First-principles data

In$_{2}$SnO$_{5}$ (Cmcm)
functional: G0W0@r2SCAN, before the exciton
calculated G0W0 band gap without excitonic effects: 3.42 eV

MgZr$_{2}$O$_{5}$ (Cmcm)
functional: G0W0@r2SCAN, before the exciton
calculated G0W0 band gap without excitonic effects: 6.88 eV